Q: What does LAK on r2SCAN geometries give for Y-substituted InGaZnO4 (R3m, 11.1% of the Zn sublattice, 1.4×10²¹ cm⁻³) (Ga/Zn layer-ordered crystal, periodic neutral dopants, pristine r2SCAN cell, no SOC) (remark: the same calculation in HSE06 missed its lab check)?
A: The Fermi level position above the VBM is 3.466 eV, the doping-induced increase in optical bandgap is 1.499 eV, the optical m* for n-type carriers is 0.469 m₀ and the unscreened free-carrier plasma energy is 2.00 eV.